Calculated properties

Mg-doped Cu(110) (one substitutional Mg in the topmost layer)
functional: rev-vdW-DF2
height of Mg above the clean surface's top atoms: 0.40 Å
displacement of Mg from the lattice site: 0.40 Å
distance from Mg to the nearest Cu: 2.63 Å
Bader charge of Mg: 1.30 e
largest displacement of a host atom: 0.05 Å

Mg in place of one Ti atom 4.7 Å below the Si-terminated C54-TiSi2(111) surface, axes a < b < c
functional: rev-vdW-DF2
remark: the clean surface is partly reconstructed
height of Mg above the clean surface's top atoms: -4.73 Å
displacement of Mg from the lattice site: 0.05 Å
distance from Mg to the nearest Si: 2.61 Å
distance from Mg to the nearest Ti: 3.13 Å
Bader charge of Mg: 1.53 e
largest displacement of a host atom: 0.13 Å

substitutional Mg at a site 2.3 Å below the Pt(111) surface
functional: rev-vdW-DF2
height of Mg above the clean surface's top atoms: -2.22 Å
displacement of Mg from the lattice site: 0.08 Å
distance from Mg to the nearest Pt: 2.74 Å
Bader charge of Mg: 1.58 e
largest displacement of a host atom: 0.07 Å

Mg in place of one Rh atom 1.2 Å below the Rh(110) surface
functional: rev-vdW-DF2
height of Mg above the clean surface's top atoms: -1.12 Å
displacement of Mg from the lattice site: 0.08 Å
distance from Mg to the nearest Rh: 2.64 Å
Bader charge of Mg: 1.51 e
largest displacement of a host atom: 0.07 Å

Mg-substituted NbSi2(10-12) (Si-terminated, one Si → Mg, site depth 0.4 Å)
functional: rev-vdW-DF2
height of Mg above the clean surface's top atoms: 0.16 Å
displacement of Mg from the lattice site: 0.56 Å
distance from Mg to the nearest Si: 2.85 Å
distance from Mg to the nearest Nb: 3.00 Å
Bader charge of Mg: 1.09 e
largest displacement of a host atom: 0.13 Å

substitutional Mg at a top-layer Al site of the Al-terminated Al3Ta(110) surface
functional: rev-vdW-DF2
height of Mg above the clean surface's top atoms: 0.38 Å
displacement of Mg from the lattice site: 0.38 Å
distance from Mg to the nearest Al: 2.79 Å
distance from Mg to the nearest Ta: 3.05 Å
Bader charge of Mg: 1.27 e
largest displacement of a host atom: 0.11 Å